DFT results

[r2SCAN meta-GGA] Na2USnS4 (P2/m, #10): largest spin moment within a sphere = 1.93 μB
[r2SCAN+U] CrVO3 (P1, #1): largest spin moment within a sphere = 2.43 μB
[r2SCAN meta-GGA] V2CoPt6 (Fmmm, #69): largest spin moment within a sphere = 1.98 μB
[r2SCAN+U] CaCu3O4 (Cmmm, #65): largest spin moment within a sphere = 0.63 μB
[r2SCAN meta-GGA] YMnFeP2 (I-4m2, #119): largest spin moment within a sphere = 2.65 μB
[r2SCAN meta-GGA] MnCo2GaC (P4/mmm, #123): largest spin moment within a sphere = 2.46 μB
[r2SCAN+rVV10] V2Te (P4/nmm): largest spin moment within a sphere = 0.94 μB
[r2SCAN+rVV10] TlCeSiS4 (P-1): largest spin moment within a sphere = 0.99 μB
[r2SCAN meta-GGA] VAuGa2 (P4/mmm, #123): largest spin moment within a sphere = 1.85 μB
[r2SCAN meta-GGA] YMn2AlC (Cmcm, #63): largest spin moment within a sphere = 2.44 μB, best other order less best altermagnet = -131 meV per magnetic atom
[r2SCAN meta-GGA] Nb2Co3Ir3 (Amm2, #38): largest spin moment within a sphere = 1.48 μB
[r2SCAN+U] potassium manganese chloride (Pnma, #62): largest spin moment within a sphere = 4.49 μB, mean spin splitting in the top 1 eV of filled states = 0.009 eV, mean spin splitting in the bottom 1 eV of empty states = 0.007 eV, best other order less best altermagnet = 4.5 meV per magnetic atom; vs experimental value: ordered moment = 3.78 μB (β, for Mn, spiral magnetic structure)
[r2SCAN+rVV10] BiMnSn2Te5 (P21, #4): largest spin moment within a sphere = 3.92 μB, best other order less best altermagnet = -40 meV per magnetic atom
[r2SCAN+U] LiAg3Mn2O6 (C2/m, #12): largest spin moment within a sphere = 2.69 μB
[r2SCAN meta-GGA] ScCrRh4In2 (P4/mmm, #123): largest spin moment within a sphere = 3.21 μB
[r2SCAN meta-GGA] Co3NiAl4 (P4/mmm, #123): largest spin moment within a sphere = 0.73 μB